Simulation summary

At the rev-vdW-DF2 level, the band of the symmetric C-H stretch of CH3 bonded to two Al (one mode per cell) at the reacting site after the step O-SiMe3* + Al2Me6 → O-Al2Me5* + SiMe4 (earlier: SiMe3(NMe2) binds at O-H and loses NMe2 as HNMe2) on α-cristobalite SiO2(101) with 4.9 single silanols per nm² (1.6 nm² cell) (remark: not checked against measurements; the product may have lower forms) shows an infrared intensity (per cell, field normal to the surface) of 1.6 km/mol.

At the r2SCAN+rVV10 level, the band of the bend of OH bonded to Ga (one mode per cell) at the reacting site after the step O-SiH2(NHtBu)* + H2O → O-SiH2(OH)* + tBuNH2 (earlier: SiH2(NHtBu)2 binds at O-H and loses NHtBu as tBuNH2) on amorphous InGaZnO4 with 6.9 OH per nm² (1.2 nm² cell) (remark: not checked against measurements; one small patch, and a learned potential made the glass; the product may have lower forms) shows an infrared intensity (per cell, field normal to the surface) of 13 km/mol.

At the rev-vdW-DF2 level, the band of the Si-H stretch of SiH bonded to three Si (one mode per cell) beside the reacting site before the step SiH3CH3(g) → SiH2CH3* + H* (at two bonded surface atoms (bare Si and bare Si)) on otherwise H-terminated Si(110) (1.3 nm² supercell) (remark: not checked against measurements) shows an infrared intensity (per cell, field normal to the surface) of 7.7 km/mol.

At the PBEsol level, the band of the antisymmetric N-H stretch of weakly hydrogen-bonded NH2 bonded to Si (3 modes per cell) at the reacting site before the step N-H* + SiPh(OMe)3 → N-SiPh(OMe)2* + MeOH on β-Si₃N₄(0001) with NH₂ and NH coverages of 6.0 and 6.0 nm⁻² (1.5 nm² supercell) (remark: not checked against measurements; rough, from few k-points) shows an infrared intensity (per cell, summed over both in-plane directions) of 110 km/mol.